Simulation summary

Na4Br3Cl (Amm2) by PBEsol => effective mass of electrons 0.43 m0
Hf2ZrS2Se4 (P3m1) by MS1 => effective mass of electrons 0.59 m0
Ca2CdZnSe4 (R3m) by HSE06 => effective mass of electrons 0.18 m0
GeAlSbSe (P3m1) by HSE06+D3(BJ) => effective mass of electrons 0.34 m0